Simulation summary

monoclinic ZrO2 (P21/c, no. 14), interstitial N atom, charge +2, spin 1/2, about C1 symmetry, nucleus: Zr with 7 O at 2.04 to 2.46 Å, 3.3 Å from the atom with the most spin; DD-PBE0 on HSE06 geometries (remark: the isotropic part is numerically unsure by about 3 MHz; the isotropic part lacks core polarization); ⁹¹Zr isotropic hyperfine coupling constant: -7.12 MHz
the reaction Al(CH3CH(CH2)CH3)2Br* → Al(CH3CH(CH2)CH3)2* + Br* on Al-terminated γ-TiAl(110); optB88-vdW//rev-vdW-DF2 (remark: the same calculation in rev-vdW-DF2 missed its lab check); energy barrier for the surface reaction from the adsorbed initial state: 0.14 eV; TS energy vs. gas-phase reactant: -1.45 eV
low quartz (SiO2), interstitial F atom, most favourable atomic arrangement for each defect charge; DD-r²SCAN (remark: the supercell may bias an open shell's anisotropy; not checked against measurements); rate of change of formation energy with (001) in-plane biaxial tensile strain at charge 0: -132 meV/%; dE_f/dε for uniaxial stress ∥ [100] (ε > 0 in tension, q = 0, min. over orientations): -95 meV/%; highest slope of formation energy vs. tensile strain among defect orientations, uniaxial stress along [100], charge 0: -27 meV/%
isolated Y⁰–La⁰ atom pair, unrestricted formalism, lowest electronic state obtained; scalar-relativistic r²SCAN; net number of unpaired spins at a separation of 2.4 Å: 0.00
an isolated pair of neutral Si and Cs atoms, lowest electronic state found, classical scattering by the repulsive part of the potential, by centre-of-mass energy; scalar-relativistic MP2 (remark: not checked against measurements); diffusion cross section at 100 eV: 4.74 Å²; diffusion cross section at 300 eV: 2.66 Å²
Cu2O(100) with 5.6 bridging OH per nm² (a model of copper's native oxide), reaction HfI4 → HfI3* + I* (with one of the surface's OH pulled off it and onto the Hf in the product's settled form), 1.43 nm² cell; HSE06-D3(BJ)//r²SCAN+rVV10 (remark: not checked against measurements); reaction energy to the adsorbed products relative to the separated reactants (annealed surface): -3.33 eV
H-terminated Si0.5Ge0.5(100)-(2×1) with one H per dimer atom, reaction Si-H* + BCl3 → Si-BCl2* + HCl (ligand exchange on a hydrogen-ended surface), A = 1.22 nm² per surface cell; transition-state theory on ωB97M-V//r²SCAN+rVV10 with a CCSD(T) cluster correction (remark: not checked against measurements; one random arrangement of the alloy); log10 of the reaction rate per free site in s⁻¹ from the gas at 1 Torr and 100 °C: -16.8; log10 of the reaction rate per free site in s⁻¹ from the gas at 1 Torr and 200 °C: -12.8; log10 of the reaction rate per free site in s⁻¹ from the gas at 1 Torr and 300 °C: -10.2; log10 of the reaction rate per free site in s⁻¹ from the gas at 1 Torr and 400 °C: -8.3; log10 of the rate constant in s⁻¹ from the adsorbed state at 100 °C: -10.1; log10 of the rate constant in s⁻¹ from the adsorbed state at 200 °C: -5.3
a-In–Ga–Zn–O with cation ratio In:Ga:Zn = 4:2:3, O atom (neighbours In at 2.19 Å (which has 5 O), In at 2.20 Å (5 O), In at 2.27 Å (5 O), In at 2.35 Å (5 O); 2.73 Å from the defect) at an O vacancy holding one H (charge +1; as H on metal; the missing O was bonded to 1 In, 1 Ga and 1 Zn; nearest metals Ga at 2.0 Å, Zn at 2.0 Å, In at 2.2 Å, In at 3.2 Å and In at 3.3 Å); LAK on r²SCAN geometries (remark: such values missed their lab check; a learned potential made the glass; includes a lasting rearrangement of the glass); nuclear quadrupole coupling constant C_Q of ¹⁷O: 2.40 MHz; EFG tensor asymmetry: 0.64
adsorbate-free β-Si3N4(0001), etch step CF4(g) → CF2 (on 1 N) + 2 F (each on 1 Si) (CF4 breaking its C-F bond), surface area of 1.50 nm² per cell; RPBE//r²SCAN+rVV10 (remark: not checked against measurements; the surface is metastable, as it has a lower form); adsorption energy of the unreacted molecule (negative = exothermic): 0.32 eV; ΔE_rxn (separated reactants → product): -3.72 eV
freestanding (11-20)-oriented film of wurtzite AlN (P63mc, 10 cation layers thick), after adsorption of 1 NH3 per 27 Å² on each of the two surfaces; r²SCAN+rVV10 (remark: not checked against measurements); E_surf (mean of both faces, relative to the crystal and free NH3 at 0 K): 1.48 J/m^2; energy relative to bulk wurtzite (P63mc) and isolated NH3 at 0 K: 245.7 meV per cation; E_ads per NH3 on the clean slab (negative if exothermic): -2.113 eV
amorphous InGaZnO4, O atom (bonded to 2 In and 2 Zn; 3.58 Å from the defect) at interstitial H (charge +1; as a hydroxyl; nearest metals Ga at 2.3 Å, In at 2.7 Å, In at 2.8 Å, Ga at 2.8 Å and In at 3.0 Å); HSE06 on r²SCAN geometries (remark: such values missed their lab check; a learned potential made the glass); nuclear quadrupole coupling constant C_Q of ¹⁷O: 1.99 MHz
reaction Si2H6* → 2 SiH3* on Si-terminated CoSi2(111) precovered with 16.1 Si per nm², in-plane cell area 1.12 nm²; RPBE//rev-vdW-DF2 (remark: not checked against measurements); reaction energy E_rxn, non-interacting separate adsorbates: -1.07 eV